{"compound": "clean (-111) surface of monoclinic HfO2", "system": "one impact of a neutral 5 eV H atom, incident along the normal, aimed at a point 0.1 Å from the highest Hf atom, on a line that passes 1.69 Å from O at the top and 0.10 Å from Hf 0.9 Å below the top, slab at 0 K, depths below the host's highest atom, negative above it", "method": "r2SCAN molecular dynamics", "remark": "one trajectory, not a mean", "distance from the projectile to the nearest atom at 0.3 fs [angstrom]": 3.28, "distance from the projectile to the nearest atom at 2.3 fs [angstrom]": 2.76, "distance from the projectile to the nearest atom at 4.3 fs [angstrom]": 2.29, "distance from the projectile to the nearest atom at 6.3 fs [angstrom]": 1.82, "distance from the projectile to the nearest atom at 9.2 fs [angstrom]": 1.25, "distance from the projectile to the nearest atom at 10 fs [angstrom]": 1.31}
{"compound": "gaseous Zr(MeCp)2Me(OMe)⁻", "system": "doublet, anion of: methoxo(methyl)bis(methylcyclopentadienyl)zirconium", "method": "ωB97X-D3(BJ)", "remark": "the ion is at best metastable", "MeCp-Zr-MeCp angle [degrees]": 135, "smallest MeCp-Zr-O angle [degrees]": 106, "largest MeCp-Zr-O angle [degrees]": 108}
{"compound": "elementary step Ru(CH2CHCHCH)* + * → Ru* + CH2CHCHCH* on Ru(10-11)", "method": "optB88-vdW//rev-vdW-DF2", "remark": "this method puts whole depositions too far uphill", "energy of reaction with all species adsorbed separately [eV]": -0.13}
{"compound": "reaction Rh(Me-amd)(CO)2* → Rh(Me-amd)(CO)* + CO* on Si-terminated MnP-type RhSi(011) (axes b < a < c)", "system": "Me-amd: N,N'-dimethylacetamidinate", "method": "rev-vdW-DF2", "remark": "the saddle has no imaginary mode on a rigid slab", "Rh-C bond length in the transition state (breaking bond) [angstrom]": 2.36, "total net Bader charge of the adsorbed species in the TS geometry [e]": -1.20, "ZPVE correction to the forward barrier height [eV]": -0.03}
{"compound": "bare InP(001)(2×4) mixed-dimer surface", "system": "neutral Sb atom on P's site, 2.77 nm² supercell", "method": "ωB97M-V//r2SCAN+rVV10", "remark": "r2SCAN+rVV10 missed its lab check", "segregation energy from the seventh atomic layer to the top atomic layer (negative if favourable) [eV]": -0.76, "segregation energy from the seventh atomic layer to the third atomic layer (negative if favourable) [eV]": -0.37, "segregation energy from the seventh atomic layer to the fifth atomic layer (negative if favourable) [eV]": -0.12}
{"compound": "SiO2 on the polar faces of 4H-SiC", "system": "C atom (bonded to 4 Si at 1.85 to 1.90 Å; 3.2 Å from the defect's centre; 1.4 Å into the 4H-SiC from the interface at the Si face (0001) of 4H-SiC) at Si on C's site (charge 0; 1.1 Å into the 4H-SiC from the interface at the Si face (0001) of 4H-SiC) in a stack", "method": "HSE06 ΔSCF", "remark": "atoms' shifts narrowly missed their lab check; one small model of the interface", "C 1s core-level shift relative to the same atom in the defect-free structure [eV]": -0.09}
{"compound": "amorphous SiO2 with 4.1 OH per nm², carrying the product of O-H* + RuCp2 → O-Ru(C5H5)* + CpH", "system": "reaction Ru(C5H5)* + H2 → RuH* + CpH, surface cell area 1.45 nm²", "method": "r2SCAN+rVV10", "remark": "a structure isn't fully relaxed; one patch of a glass that a learned potential made; the precursor's own reaction is doubtful; the slab has a lower form", "Bader charge on the reacting Ru atom in the transition state [e]": 0.91}
{"compound": "clean (001) surface of C54-type TiSi2", "system": "reaction [C4H9S]* + MoCl5 → Cl* + [C4H9S]MoCl4 at a full inhibitor layer of butanethiol (bound by BuSH → C4H9S* + H*; 5.1 per nm²), supercell area 1.57 nm², p_gas = 10 Pa", "method": "transition-state theory on r2SCAN+rVV10", "remark": "not checked against measurements; each molecule is taken to wait as the bound ion; from a constrained structure, not a true saddle; other bonds change too; the adsorbed precursor is ionized, so this holds only at about one per cell; the slab has a lower form; with estimated vibrations", "Arrhenius activation energy of the surface reaction starting from the adsorbed state at 400 °C [eV]": 1.24, "log10 of the pre-exponential factor for the reaction from the adsorbed state in s⁻¹ at 400 °C": 10.7, "base-10 logarithm of the unimolecular rate constant from the adsorbed state in s⁻¹ at 400 °C": 1.4}
{"compound": "a-TiO2 slab with 4.1 surface OH per nm²", "system": "tetrakis(dimethylamido)hafnium adsorbed on a full inhibitor layer of acetic acid (bound by AcOH + OH* → C2H3O2* + H2O; 4.1 per nm²), supercell area 1.46 nm², p_gas = 10 Pa", "method": "transition-state theory on HSE06-D3(BJ)//r2SCAN+rVV10", "remark": "not checked against measurements; one patch of a glass that a learned potential made; with estimated vibrations", "log₁₀ of the equilibrium fractional surface coverage of the undissociated molecule at 250 °C, reactions excluded": -9.2}
{"compound": "H diffusion into the Nb(110) surface", "system": "1.6 H/nm², most stable subsurface site at depth ≤ 2.15 Å → most stable site at depth 2.15–4.3 Å, no tunneling correction", "method": "BEEF-vdW + harmonic transition-state theory on rescaled rev-vdW-DF2 geometries and vibrations", "common logarithm of the first-order rate constant (s⁻¹) at 200 °C": 12.0, "common logarithm of the first-order rate constant (s⁻¹) at 300 °C": 12.2, "common logarithm of the first-order rate constant (s⁻¹) at 400 °C": 12.4}
{"compound": "O vacancy in a sandwich of monoclinic HfO2(010) between W(110) electrodes", "system": "3-fold Hf-coordinated site in m-HfO2, 4.2 Å from the electrode's outermost plane at interface 1, 9.4×10¹³ cm⁻²", "method": "HSE06", "remark": "one site in one model", "change in the electrode's Bader electron count caused by the defect": 0.40, "shortest Hf···Hf distance across the vacancy site [angstrom]": 3.81}
{"compound": "OH-terminated amorphous Al2O3 (7.2 groups/nm²) bearing O-Ru(PhEt)(Et-chd·H)* formed from Ru(PhEt)(Et-chd) and O-H*", "system": "reaction Ru(PhEt)(Et-chd·H)* + H2 → RuH(PhEt)* + Et-chd·H2, supercell area 1.11 nm², p_gas = 10 Pa", "method": "transition-state theory on rev-vdW-DF2//r2SCAN+rVV10", "remark": "not checked against measurements; a higher saddle may lie on the way; a lower path may exist; its electronic state is in doubt; one patch of a glass that a learned potential made; the slab has a lower form; with estimated vibrations", "log10 of the net rate per site in s⁻¹ at 150 °C, for this reaction in the absence of competing ones": -13.1, "log10 of the net rate per site in s⁻¹ at 250 °C, for this reaction in the absence of competing ones": -9.9, "log10 of the net rate per site in s⁻¹ at 350 °C, for this reaction in the absence of competing ones": -7.7, "log10 of the net rate per site in s⁻¹ at 450 °C, for this reaction in the absence of competing ones": -6.0}
{"compound": "gas-phase reaction SiMe3(Me-amd) → SiMe3 + Me-amd", "system": "Me-amd: N,N'-dimethylacetamidinato", "method": "ωB97M-V//PBE0-D3(BJ)", "remark": "not checked against measurements", "bond dissociation enthalpy at 298 K [kJ mol⁻¹]": 407.1, "Gibbs free energy of reaction at 298 K and 1 bar [kJ mol⁻¹]": 350, "Gibbs free energy of reaction at 500 K and 1 bar [kJ mol⁻¹]": 308, "Gibbs free energy of reaction at 700 K and 1 bar [kJ mol⁻¹]": 267}
{"compound": "InGaZnO4 in a low-density amorphous state at 5.53 g/cm³", "system": "Ga atom (bonded to 5 O at 1.81 to 2.28 Å), melt-quench model no. 7, without defects", "method": "r2SCAN with semicore states", "remark": "such values missed their lab check; a learned potential made the glass", "⁷¹Ga quadrupole coupling constant (C_Q) [MHz]": -18.1}
{"compound": "isolated Ar⁰–Os⁰ atom pair", "system": "lowest-energy state found, zero impact parameter, as a function of c.m. collision energy", "method": "scalar-relativistic PBE0", "remark": "not checked against measurements; lacks spin-orbit coupling, which matters here", "classical turning point at 1 eV [angstrom]": 2.280, "classical turning point at 3 eV [angstrom]": 1.934, "classical turning point at 10 eV [angstrom]": 1.622, "classical turning point at 30 eV [angstrom]": 1.354, "classical turning point at 100 eV [angstrom]": 1.074}
{"compound": "gas-phase dissociative electron attachment e⁻ + SnH2(NMe3) → SnH(NMe3)⁻ (as loosely held pieces) + H", "method": "r2SCAN-D4//ωB97X-D3(BJ)", "remark": "not checked against measurements", "E_th (thermochemical, 0 K) [eV]": 2.13}
{"compound": "clean, 2×1-reconstructed (001) face of silicon", "system": "band of the antisymmetric Si-Cl stretch of Cl bonded to Si (one mode per cell) at the reacting site after the step SiH2Cl2(g) → SiHCl2* + H* (at neighbouring atoms of two dimers in one row (bare Ge and bare Ge)), 2.4 nm² surface cell", "method": "PBEsol", "remark": "the product may have lower forms", "band position (harmonic approximation) [cm^-1]": 557}
{"compound": "FSG dielectric (SiOF) with [F] = 7 at.% (Si36F8O68)", "system": "reaction Si-O + NH3 → Si-NH2 + H-O of one molecule with one Si-O bond, single typical site: bond length 1.62 Å, Si under attack with 4 O neighbors, departing O with 2 Si neighbors and a bond angle of 150°", "method": "PBE0-D3(BJ) on r2SCAN+rVV10 geometries", "remark": "the glass is a bond-switching model", "computed Γ-point band gap of the cell before the molecule is introduced [eV]": 8.47, "computed Γ–Γ gap of the periodic cell at the reactant-complex geometry [eV]": 6.64, "computed Γ-point band gap of the cell at the transition state [eV]": 7.13, "computed product-state energy gap of the cell at the Gamma point [eV]": 7.50}
{"compound": "cristobalite-like GeSe2", "space_group": "I-42d, tetragonal", "system": "Sn on the Se site (Sn_Se)", "method": "DD-RSH-CAM", "nearest-neighbour Sn–Se distance, charge state +2 [angstrom]": 2.76, "off-centre displacement of the Sn atom at charge +2 [angstrom]": 1.79, "nearest-neighbour Sn–Ge distance, charge state 0 [angstrom]": 2.75, "off-centre displacement of the Sn atom at charge 0 [angstrom]": 1.04, "nearest-neighbour Sn–Ge distance, charge state -2 [angstrom]": 2.70, "off-centre displacement of the Sn atom at charge -2 [angstrom]": 0.92}
{"compound": "Mo(110) with 8.0 F per nm² on its terrace", "system": "etch step *MoF4 + *F → MoF5(g) (the Mo is an adatom, and takes F from the terrace), 1.12 nm² cell", "method": "r2SCAN+rVV10", "remark": "the open-shell product is less sure", "zero-point contribution to ΔE_rxn to the separated products [eV]": -0.02}
{"compound": "aqueous cleavage of the Ge-O bond of Ge(OH)3-OSiH3 (a cluster model of SiGe's oxide) by acetic acid", "system": "3 extra explicit H2O, [etchant] = 1 M, associative alternative to the lowest pathway found", "method": "PBE0-D3(BJ)/SMD//B3LYP-D4", "remark": "this method missed its lab check", "Gibbs energy of activation at 25 °C taken as the largest increase from the reactants or any preceding minimum [kJ mol⁻¹]": 67.3}
{"compound": "bare TiN(100)", "system": "reaction MoO2Br2 → MoO2Br2* (between the inhibitors) at a full inhibitor layer of aniline (bound by aniline → C6H6N* + ½ H2; 4.5 per nm²), 1.78 nm² cell", "method": "optB88-vdW//r2SCAN+rVV10", "remark": "not checked against measurements; the top may be a constrained point on the way into the layer", "apparent barrier (transition state vs. separated reactants) [eV]": 0.34}
{"compound": "isolated F⁰–Mg⁰ atom pair", "system": "lowest state found, referenced to the free atoms", "method": "scalar-relativistic r2SCAN", "remark": "not checked against measurements", "V(r = 0.1 Å) [eV]": 8214.5, "V(r = 0.15 Å) [eV]": 4260.9, "V(r = 0.2 Å) [eV]": 2577.8, "V(r = 0.25 Å) [eV]": 1675.8, "V(r = 0.3 Å) [eV]": 1122.8, "V(r = 0.35 Å) [eV]": 769.7}
{"compound": "the reaction N(CH3)2* → CH3NCH2* + H* on Ir(111)", "method": "harmonic transition-state theory on optB88-vdW//rev-vdW-DF2", "remark": "the same calculation in rev-vdW-DF2 missed its lab check on barriers", "log10 of the forward rate coefficient in s⁻¹ at 200 °C": 8.7, "log10 of the forward rate coefficient in s⁻¹ at 300 °C": 9.5, "log10 of the forward rate coefficient in s⁻¹ at 400 °C": 10.0, "log10 of the backward rate constant in site⁻¹ s⁻¹ at 300 °C and unit coverages": 4.7}